{"compound": "PbCdSe2", "space_group": "P63mc", "system": "(10-10) surface, 11.0 Å film", "method": "DFT-PBEsol", "computed smallest valence-to-conduction band gap at the same k-point [eV]": 1.277}